LAK on r2SCAN geometries gives an O atom (bonded to 2 In and 1 Ga; 2.85 Å from the defect) at an O vacancy (charge +2; the missing O was bonded to 1 In and 2 Ga; nearest metals In at 2.0 Å, Ga at 2.7 Å, Ga at 3.0 Å, Ga at 3.2 Å and Ga at 3.7 Å) in InGaZnO4 in a low-density amorphous state at 4.75 g/cm³ (remark: such values missed their lab check; a learned potential made the glass; includes a lasting rearrangement of the glass) a quadrupole coupling C_Q of ¹⁷O of 5.91 MHz.